{"formula": "reaction HCOOH* → HCO* + OH* on Mo(110) precovered with 1.1 PhMe per nm²", "case": "supercell area of 1.75 nm²", "xc": "RPBE//rev-vdW-DF2", "remark": "any barrier to entering the layer is left out", "energy of the activated complex relative to the reactant in the gas phase [eV]": -0.27}
{"formula": "surface reaction HCOOH_ads → CHOH_ads + O_ads on Ru(0001) with 5.9 × 10¹⁴ cm⁻² of preadsorbed CH3", "case": "supercell area of 1.02 nm²", "xc": "rev-vdW-DF2", "remark": "this method missed its lab check on clean surfaces' barriers; any barrier to entering the layer is left out", "energy of the activated complex relative to the reactant in the gas phase [eV]": 0.23}